crystal; system; functional; remark; avg. bond length (stretching bonds) [Å]
Si(100)-(2×1) with coadsorbed NH2 and H (one pair per dimer, all NH2 along one edge of the dimer row); band of the symmetric N-H stretch of NH2 bonded to Hf and Si (one mode per cell) at the reacting site after the step N-H* + Hf(NEtMe)4 → N-Hf(NEtMe)3* + HNEtMe, in-plane cell area of 1.2 nm²; rev-vdW-DF2; the product may have lower forms; 1.031
a-InGaZnO4 terminated by OH at an areal density of 6.9 nm⁻²; "band of the Ga-O stretch of O bonded to Al, Ga and In (mixed with the Al-O stretch of O bonded to Al, Ga and In; skeletal bend at In bonded to five O; one mode per cell) at the reacting site after the step O-H* + AlMe3 → O-AlMe2* + CH4, in-plane cell area of 1.2 nm²"; DFT-PBEsol; "one small patch, and a learned potential made the glass; the product may have lower forms"; 1.818
Ge(110) with adsorbed H covering the rest of the surface; band of the symmetric B-H stretch of BH2 bonded to Ge (one mode per cell) at the reacting site after the step BH3(g) → BH2* + H* (at two bonded surface atoms (bare Ge and bare Ge)), in-plane cell area of 1.4 nm²; rev-vdW-DF2; the product may have lower forms; 1.199
α-cristobalite SiO2(101) with a single-silanol density of 4.9 nm⁻²; "band of the Si-O stretch of OH bonded to Hf and Si (mixed with the torsion of OH bonded to Si; 2 modes per cell) at the reacting site before the step Hf-O-H* + HfCl4 → Hf-O-HfCl3* + HCl (earlier: HfCl4 binds at O-H and loses Cl as HCl, then H2O replaces the grafted group's Cl with OH, releasing HCl (three times)), in-plane cell area of 1.6 nm²"; DFT-PBEsol; -; 1.679